Task: estimate the vdW-DF3-opt2 result for a neutral Mg-on-Cu antisite in CaMg2Cu2 (C2/m) (45-atom cell).
Answer: density of states within about 0.4 eV of the Fermi level 0.459 states/eV per atom

Task: estimate the PET-OMAD-S (machine-learned potential) result for a neutral vacancy on the tin sublattice (site 5 of 7) in SnGe (R3m) (42-atom supercell, Ge-rich conditions).
Answer: formation energy 0.8 eV